{"formula": "RbGaSbH", "sg": "No. 156", "case": "(11-20) surface, slab thickness = 8.7 Å", "xc": "N12", "ionisation energy [eV]": 3.74}
{"formula": "Cs2Rb2HgBi2", "sg": "No. 166", "case": "(11-20) surface, slab thickness = 15.9 Å", "xc": "DFT-HSE06", "specific surface energy [J/m²]": 0.19}
{"formula": "HfCoAl2", "sg": "No. 123", "case": "neutral B interstitial defect (B_i), 32-atom host supercell", "xc": "r²SCAN+rVV10", "DOS near E_F (about ±0.4 eV) [states/eV per atom]": 0.477, "largest single-site spin moment (m_max) [Bohr magnetons]": 0.818}
{"formula": "Ce2SeF4", "sg": "No. 166", "case": "(10-11) surface, slab thickness = 3.5 Å", "xc": "SOGGA", "net spin moment [μB per atom]": 0.29}
{"formula": "TeAsCl", "sg": "No. 186", "case": "two-dimensional (2D) nanosheet, layer count 1", "xc": "r²SCAN+D3(BJ)", "cleaving energy [J/m²]": 0.39}
{"formula": "Ti3Pt2PdZn2Al", "sg": "No. 38", "case": "(010) surface, slab thickness = 19.3 Å", "xc": "DFT-r2SCAN", "DOS near E_F (about ±0.2 eV) [states/eV per atom]": 0.726}
{"formula": "Pt2S3Se", "case": "two-dimensional (2D) nanosheet", "xc": "MS-PBEl", "remark": "doubtful", "ionisation energy [eV]": 6.34}
{"formula": "Sr2CaCu2", "sg": "No. 127", "case": "neutral Sr antisite on the Ca site (Sr_Ca), 30-atom host supercell", "xc": "SG4", "DOS near E_F (about ±0.4 eV) [states/eV per atom]": 0.650}
{"formula": "ilmenite-type LiNbO3", "sg": "R-3", "case": "Ga substituting for Li, 1 in 8", "xc": "DFT-HSE06", "theoretical largest E_g near the Fermi energy [eV]": 3.108, "theoretical gap between the highest occupied and lowest unoccupied levels [eV]": 2.412, "experiment": "undoped LiNbO3 (R3c): band gap = 4.0 eV (approximate)"}
{"formula": "cubic perovskite cesium strontium fluoride", "case": "Sc-on-Sr substitution (Sc_Sr), 1/8 substitution", "xc": "DFT-HSE06", "theoretical largest E_g near the Fermi energy [eV]": 7.966, "net spin magnetic moment per cell [Bohr magnetons]": 1, "largest single-site spin moment (m_max) [Bohr magnetons]": 0.475}
{"formula": "YNi4Ga2Al", "sg": "R-3m", "xc": "SevenNet-l3i5 (machine-learned potential)", "elastic modulus C44 [GPa]": 32.55, "VRH Poisson's ratio": 0.378, "polycrystalline P-wave velocity [km s⁻¹]": 4.935, "transverse sound velocity v_t of the polycrystalline aggregate [km s⁻¹]": 2.183, "Debye temperature Θ_D from the average sound velocity [K]": 301.7}
{"formula": "kesterite CZTS", "case": "Co-on-Zn substitution (Co_Zn), 1/4 substitution", "xc": "DFT (LDA)", "theoretical gap between the highest occupied and lowest unoccupied levels [eV]": 0.000}
{"formula": "InAu2SbBi2", "sg": "No. 160", "xc": "DFT-PBEsol", "theoretical VBM–CBM gap [eV]": 0.00}
{"formula": "HfV6Ga6", "sg": "No. 71", "case": "neutral Ga antisite on the vanadium site (Ga_V) (site 1 of 2), 26-atom cell, chemical potentials of the pure elements", "xc": "MACE-MPA-0 (machine-learned potential)", "ΔE_f [eV]": 0.17}
{"formula": "TaTi2Si3", "sg": "No. 10", "case": "(100) surface, slab thickness = 8.4 Å", "xc": "DFT-HSE06", "theoretical VBM–CBM gap [eV]": 0.00}
{"formula": "AlIn3O6", "sg": "No. 44", "xc": "DFT-PBEsol", "electron band mass [m_0]": 0.19}